R-3m NiBr2(0001) on P63/mmc CuScO2(10-10)
functional: r²SCAN+rVV10
work per unit area to separate the interface into two free surfaces: 0.304 J/m²
minimum distance across the interface d_min: 3.21 angstrom
interfacial dipole energy: 0.238 eV

orthorhombic CaNb₂O₄(100) on a cubic CaSe(100) substrate
functional: r²SCAN+rVV10
work per unit area to separate the interface into two free surfaces: 0.560 J/m²
minimum distance across the interface d_min: 2.92 angstrom
interfacial dipole energy: 1.08 eV

trigonal HfS₂(0001)/rhombohedral CdCN₂(112̄0) heterointerface
functional: r²SCAN+rVV10 with HSE06 band edges
VBO (HfS₂ − CdCN₂): -0.982 eV
CBO (HfS₂ − CdCN₂): -2.73 eV

Cu(111) on a TaC(110) (rock salt structure) substrate
functional: r²SCAN+rVV10
reversible work per unit area to separate the interface into two free surfaces: 3.66 J/m²
min(W_sep, 2γ_metal): 3.66 J/m²
θc: 13.1 degrees
interfacial spacing d: 2.01 angstrom

cubic ZrRh₃(100) on a cubic BaO(100) substrate
functional: r²SCAN+rVV10
minimum distance across the interface d_min: 2.11 angstrom
interfacial dipole energy: 3.46 eV

AlP(110)/W interface
functional: r2SCAN meta-GGA
γ_int: 2.00 J/m²

tetragonal ordered ZnSe₀.₂₅S₀.₇₅ [I4̄2m]
functional: HSE06 with spin-orbit coupling where it matters, over all directions
electron effective mass: 0.19 m_0

Ti6Zn5In [Immm]
functional: r2SCAN meta-GGA
G: 64 GPa
E-modulus: 161 GPa

Pnma NiGe(001) on Pm-3m CuAu3(100)
functional: r²SCAN+rVV10
work per unit area to separate the interface into two free surfaces: 2.51 J/m²
minimum distance across the interface d_min: 2.34 angstrom
contact potential difference Φ(NiGe) − Φ(CuAu₃): -0.502 eV

fcc Cu(100) on a TiSi₂(010) [Fddd] substrate
functional: r²SCAN+rVV10
work per unit area to separate the interface into two free surfaces: 3.24 J/m²
minimum distance across the interface d_min: 2.30 angstrom
contact potential difference Φ(Cu) − Φ(TiSi₂): 0.298 eV

tetragonal RbN₃(112)/orthorhombic CaZrO₃(010) heterointerface
functional: r²SCAN+rVV10 with HSE06 band edges
VBO (RbN₃ − CaZrO₃): -0.0293 eV
CBO (RbN₃ − CaZrO₃): -0.103 eV

PbI₂/GaSe bilayer
functional: r²SCAN+rVV10
Eb: 9.81 meV/Å²
vdW gap width: 3.67 angstrom
interface dipole potential step: -0.0242 eV